{"formula": "Ni substituting for Al at the (211) twin boundary in θ-CuAl2", "case": "substituting on the most open Al site, one solute atom per 0.74 nm²", "xc": "r²SCAN", "remark": "not checked against measurements", "segregation energy relative to a substitutional site in bulk CuAl2 (negative = favorable segregation) [eV]": -0.30}